{"formula": "Si (001)/La2Sn5 interface", "xc": "r²SCAN with HSE06 band edges", "remark": "this method failed its lab check", "electron barrier [eV]": 0.27, "hole barrier [eV]": 0.85}
{"formula": "ZnS (001)/TiN interface", "xc": "r²SCAN", "interface energy [J/m²]": 1.26}
{"formula": "rhombohedral BaTiO3 (11-20)/zircon-type NbBO4 (100) interface", "xc": "r²SCAN+rVV10", "work of separation [J/m²]": 1.89, "shortest distance across [Å]": 1.94}
{"formula": "fcc Co (111)/tetragonal K2UO4 (001) interface", "xc": "r²SCAN+rVV10", "remark": "this method failed a lab check: work of separation", "work of separation [J/m²]": 0.45}
{"formula": "orthorhombic Mo2C (101)/rhombohedral RbHoO2 (0001) interface", "xc": "r²SCAN+rVV10", "shortest distance across [Å]": 3.46, "interface dipole [eV]": 2.93}
{"formula": "GaAs (001)/LaRh3 interface", "xc": "r²SCAN", "interface energy [J/m²]": -0.51}
{"formula": "hexagonal TaS2 (0001)/rhombohedral InSe (0001) interface", "xc": "r²SCAN+rVV10", "remark": "this method failed a lab check: work of separation", "work of separation [J/m²]": 0.26}
{"formula": "AlN (0001)/TaCo2Ga interface", "xc": "r²SCAN", "interface energy [J/m²]": 2.80}
{"formula": "tetragonal SrNb4O6 (001)/γ′-Cu3Al (021) interface", "xc": "r²SCAN+rVV10", "work of separation [J/m²]": 1.63, "shortest distance across [Å]": 1.90, "contact potential [eV]": -3.32}
{"formula": "X1-La2SiO5 (010)/cubic Ir (111) interface", "xc": "r²SCAN+rVV10", "remark": "this method missed its lab check", "static permittivity of the film's bulk crystal along the normal": 14.5, "electronic permittivity of the film's bulk crystal along the normal": 3.65}
{"formula": "orthorhombic V2MoO8 (010)/hexagonal SrCuAs (10-10) interface", "xc": "r²SCAN+rVV10", "work of separation [J/m²]": 1.38, "shortest distance across [Å]": 1.88, "interface dipole [eV]": 2.73}
{"formula": "NaCl-type HoAs (100)/cubic BAs (110) interface", "xc": "r²SCAN+rVV10", "remark": "this method failed a lab check: work of separation", "work of separation [J/m²]": 0.54}
{"formula": "Ama2 Sr2SnS4(100) on R-3m Sb2Te3(0001)", "xc": "r²SCAN+rVV10", "work of separation [J/m²]": 0.27, "shortest distance across [Å]": 3.24, "interface dipole [eV]": -0.27}
{"formula": "Na (110) on anti-CdI2-type Ta2C (01−12)", "xc": "r²SCAN+rVV10", "work of separation [J/m²]": 1.21, "work of adhesion (at most twice the metal's surface energy) [J/m²]": 0.53, "contact angle [degrees]": 0, "spacing [Å]": 2.24}
{"formula": "NiSi2 on O-terminated diamond(110)", "xc": "r²SCAN with HSE06 band edges", "remark": "this method failed its lab check", "electron barrier [eV]": 3.20, "hole barrier [eV]": 2.10}
{"formula": "Zr2Ni on AlN(0001)", "xc": "r²SCAN with HSE06 band edges", "remark": "this method failed its lab check", "electron barrier [eV]": 2.67, "hole barrier [eV]": 2.94}
{"formula": "AlSb/Al0.875Ga0.125Sb on AlSb(001)", "xc": "HSE06+SOC", "electron barrier from the first layer into the second [eV]": -0.013, "hole barrier from the first layer into the second [eV]": -0.066, "calculated first layer's gap [eV]": 1.543, "calculated second layer's gap [eV]": 1.465}
{"formula": "largely disordered Lu3W/a-ZrO2 interface", "xc": "r²SCAN", "remark": "a learned potential made the glass", "work function of the parted electrode [eV]": 3.139, "unrelaxed work of separation [J/m²]": 5.623}
{"formula": "interfacial Ir_Ni in NiSi(001)/Si(001)", "case": "2D concentration of 1.12×10¹⁴ atoms per cm²", "xc": "r²SCAN", "remark": "an idealized interface; this method failed its lab check", "shift of the electron barrier (doped less clean) [eV]": 0.01}
{"formula": "cubic MgAl2O4 (110)/orthorhombic NdRhO3 (001) interface", "xc": "r²SCAN+rVV10", "work of separation [J/m²]": 3.05, "shortest distance across [Å]": 1.77, "interface dipole [eV]": 0.68}
{"formula": "SrHfO3", "sg": "Pnma, No. 62", "xc": "r²SCAN", "remark": "a coarse k-mesh leaves it low", "electronic permittivity": 4.1}
{"formula": "trigonal Ca(OH)2 (0001)/bcc Mo (110) interface", "xc": "r²SCAN+rVV10", "remark": "an idealized interface; this method failed its lab check", "inverse interface capacitance with relaxed ions [m²/F]": -6.5, "added equivalent oxide thickness with relaxed ions [Å]": -2.2}
{"formula": "Mo (110)/ML α-In2Se3 (octahedral In down) junction", "xc": "r²SCAN+rVV10 with HSE06 band edges", "remark": "the sheet didn't stay whole; this method failed a lab check: a barrier's change between two contacts, against spectra", "electron barrier [eV]": 0.168, "hole barrier [eV]": 1.37}
{"formula": "orthorhombic Si2N2O (100)/ML MoS2 interface", "xc": "r²SCAN+rVV10", "remark": "carriers leaked into the film; this method missed its lab check", "static permittivity of the film along the normal": 5.47}